Calculated properties

crystal & symmetry & system & theory & remark & result \\
\hline
wurtzite GaN & P63mc & Cr on Ga's site, charge +1, spin 1, about C3v symmetry, nucleus: Ga with 4 N at 1.94 to 1.96 Å, 6.07 Å from the atom with the most spin, mean of 6 alike & DD-PBE0 on HSE06 geometries & - & e²qQ/h for ⁶⁹Ga 4.43 MHz; spin-up minus spin-down electron count in the atom's Voronoi cell 0.000 electrons \\
InGaZnO$_4$ & P2/m, #10 & S on the O site (S$_\text{O}$), Ga and Zn ordered in rows, charge +3, spin 1/2, on the O site with 3 In and 1 Zn at a mean 2.12 Å, about C1 symmetry, nucleus: Ga with 5 O at 1.86 to 2.15 Å, 4.13 Å from the atom with the most spin & r²SCAN on HSE06 geometries & this charge is never the stable one & e²qQ/h for ⁶⁹Ga 9.16 MHz; spin-up minus spin-down electron count in the atom's Voronoi cell 0.000 electrons \\
monoclinic Ga$_2$O$_3$ & - & Ga vacancy (V$_\text{Ga}$), charge +1, spin 1, on the Ga site with 4 O at a mean 1.84 Å, about C1 symmetry, nucleus: Ga with 6 O at 1.91 to 2.08 Å, 1.99 Å from the atom with the most spin & HSE & a lower, rearranged state exists; the state is in doubt & e²qQ/h for ⁶⁹Ga 11.8 MHz; asymmetry of the EFG tensor 0.04; spin-up minus spin-down electron count in the atom's Voronoi cell -0.007 electrons; atomic s spin population ρ$_s$ (PAW sphere) -0.005 electrons; p-orbital spin population in the atom's PAW sphere -0.007 electrons; d-projected spin magnetization within the atom's PAW sphere 0.001 electrons \\